DFT results

PBEsol at r2SCAN's lattice predicts that P on Hf's site in monoclinic HfO2 (P21/c) (charge -1, C1 symmetry, local vibrational mode: the only one) (remark: its lab check passed, but had no case like this; may lie within the host's longitudinal optical band) has a harmonic vibrational frequency of 807 cm^-1.

r2SCAN+rVV10 predicts that the band of the symmetric N-H stretch of hydrogen-bonded NH2 bonded to Si (6 modes per cell) on β-Si₃N₄(101̄0) with 4.5 NH₂/nm² and 4.5 NH/nm² (cell area 1.3 nm²) (remark: such values missed their lab check in r2SCAN+rVV10) has an intensity-weighted average harmonic wavenumber of 3420 cm^-1 and a harmonic wavenumber with deuterium substituted for hydrogen of 2477 cm^-1.

r2SCAN gives C in an interstitial position complexed with H in an interstitial position in Si (charge 0, C1 symmetry, local vibrational mode: the 4th highest of 7) a harmonic vibrational frequency of 823 cm^-1, a harmonic frequency with ¹³C substituted for ¹²C at the defect C atom of 800 cm^-1 and an ω_harm (²⁸Si → ³⁰Si at one Si 1.83 Å from defect C) of 819 cm^-1.

r2SCAN+rVV10 predicts that a gain peak (mostly the rock of CH3 bonded to N) in the infrared difference spectrum (after less before, reacting groups only, field normal to the surface, 20 cm-1 line width) of the step O-H* + Hf(NEtMe)4 → O-Hf(NEtMe)3* + HNEtMe on amorphous SiO₂ with a surface OH density of 4.1 nm⁻² (cell area 1.5 nm²) (remark: such values missed their lab check in r2SCAN+rVV10; one small patch, and a learned potential made the glass; the product may have lower forms) has a harmonic frequency of 1123 cm^-1.

PBEsol at r2SCAN's lattice predicts that an In-site vacancy complexed with H in an interstitial position in bixbyite In₂O₃ (charge -2, C1 symmetry, local vibrational mode: the 3rd highest of 3, a bend or wag of H across its bond to O) has a harmonic vibrational frequency of 845 cm^-1.

PBEsol at r2SCAN's lattice predicts that a Cu atom occupying a Zn lattice site complexed with H in an interstitial position in ZnO (charge 0, Cs symmetry, local vibrational mode: the highest of 4, mainly a stretch of O-H) has a harmonic vibrational frequency of 3139 cm^-1.

HSE06 at r2SCAN's lattice gives a Li atom occupying a Ga lattice site complexed with H in an interstitial position in β-Ga₂O₃ (C2/m) (charge -1, at a 4-fold site of Ga, Cs symmetry, local vibrational mode: the highest of 2, mainly a stretch of O-H) a harmonic vibrational frequency of 3745 cm^-1.

rev-vdW-DF2 predicts that the band of the Hf-N stretch of N bonded to two C and Hf (mixed with the rock of CH3 bonded to C; rock of CH3 bonded to N; the highest in wavenumber of 3 such; one mode per cell) at the reacting site after the step O-H* + Hf(NEtMe)4 → O-Hf(NEtMe)3* + HNEtMe on Ge(100)-(2×1):H,OH (one of each per dimer, OH at the same end of every dimer in a row) (cell area 1.3 nm²) (remark: the product may have lower forms) has a harmonic frequency of 558 cm^-1.

PBEsol predicts that the band of the N-H stretch of NH bonded to C and Ru (one mode per cell) at the reacting site after the step aniline → NHPh* + H* (aniline dissociates at a bond to H) on adsorbate-free Ru(0001) (cell area 1.0 nm²) (remark: such values missed their lab check in r2SCAN+rVV10; the product may have lower forms) has a harmonic frequency of 3316 cm^-1.

HSE06 at r2SCAN's lattice predicts that a Fe atom occupying a Ga lattice site complexed with a N self-interstitial in GaN (charge -1, Cs symmetry, local vibrational mode: the highest of 3, mainly a stretch of N-N) has a harmonic vibrational frequency of 1213 cm^-1.

ωB97X-D3(BJ) predicts that gaseous ZnH(SH)⁻ (doublet, anion of: hydrido(sulfanyl)zinc) has a harmonic frequency ω_1 (of 6 modes, lowest first) of 283 cm^-1, a harmonic frequency ω_2 (of 6 modes, lowest first) of 314 cm^-1, a harmonic frequency ω_3 (of 6 modes, lowest first) of 393 cm^-1, a harmonic frequency ω_4 (of 6 modes, lowest first) of 584 cm^-1, a harmonic frequency ω_5 (of 6 modes, lowest first) of 1533 cm^-1 and a harmonic frequency ω_6 (of 6 modes, lowest first) of 2760 cm^-1.

HSE06 at r2SCAN's lattice predicts that a Ti atom occupying a Si lattice site complexed with a C self-interstitial in 4H-SiC (4H polytype, charge +2, Cs symmetry, local vibrational mode: the highest of 2, mainly a stretch of C-C) has a harmonic vibrational frequency of 1754 cm^-1.

rev-vdW-DF2 predicts that the band of the O-H stretch of OH bonded to two Al (the lower in wavenumber of 2 such; 3 modes per cell) at the reacting site before the step O-H* + MoF6 → O-MoF5* + HF on hydroxylated α-Al2O3(0001), with 15.3 bridging OH per nm² (1.4 nm² cell) (remark: such values missed their lab check in r2SCAN+rVV10) has an intensity-weighted average harmonic wavenumber of 3672 cm^-1.

HSE06 at r2SCAN's lattice gives a Na atom occupying a Cu lattice site complexed with H in an interstitial position in cuprite (Cu₂O) (charge 0, C1 but nearly Cs symmetry, local vibrational mode: the 2nd highest of 3) a harmonic vibrational frequency of 790 cm^-1.

HSE06 predicts that N on S's site next to a vacancy of S in 2H-MoS2 (P63/mmc) (2H polytype, at the measured lattice, charge +1, C3v symmetry, local vibrational mode: the highest of 2, 2-fold degenerate) (remark: the structure may be metastable in r2SCAN) has a harmonic vibrational frequency of 718 cm^-1.

r2SCAN+rVV10 gives the band of the antisymmetric Ge-H stretch of GeH3 bonded to Si (one mode per cell) at the reacting site after the step GeH4(g) → GeH3* + H* (at the two atoms of one dimer (bare Si and bare Si)) on clean Si0.75Ge0.25(001)-2×1 (2.4 nm² cell) (remark: the product may have lower forms) a harmonic frequency of 2145 cm^-1, a 0→1 transition wavenumber (Morse oscillator estimate) of 2068 cm^-1 and a harmonic wavenumber with deuterium substituted for hydrogen of 1530 cm^-1.

ωB97X-D3(BJ) gives gaseous GeFI (name: fluoroiodogermylene) a harmonic frequency ω_1 (of 3 modes, lowest first) of 167 cm^-1, a harmonic frequency ω_2 (of 3 modes, lowest first) of 267 cm^-1 and a harmonic frequency ω_3 (of 3 modes, lowest first) of 674 cm^-1.

PBEsol at r2SCAN's lattice predicts that Ti on Zr's site next to interstitial O in monoclinic ZrO2 (P21/c) (charge 0, C1 symmetry, local vibrational mode: the only one, mainly a stretch of O-O) (remark: its lab check passed, but had no case like this; the structure may be metastable in r2SCAN) has a harmonic vibrational frequency of 892 cm^-1.

PBEsol at r2SCAN's lattice predicts that H in an interstitial position in InGaZnO₄ (P2/m) (Ga and Zn ordered in rows, charge +1, C1 but nearly Cs symmetry, local vibrational mode: the highest of 3, mainly a stretch of O-H) has a harmonic vibrational frequency of 3427 cm^-1.

PBEsol at r2SCAN's lattice gives interstitial N in C (Fd-3m) (charge +1, C2 but nearly C2v symmetry, local vibrational mode: the highest of 3, mainly a stretch of C-N) a harmonic vibrational frequency of 1849 cm^-1.

r2SCAN predicts that an O atom occupying an As lattice site complexed with H in an interstitial position in AlAs (charge 0, Cs symmetry, local vibrational mode: the 8th highest of 10 found about its light atoms, in a phonon gap) (remark: its lab check passed, but had no case like this; further local modes may be missing) has a harmonic vibrational frequency of 250 cm^-1 and a harmonic wavenumber after ¹⁶O → ¹⁸O isotopic substitution of the defect's oxygen of 248 cm^-1.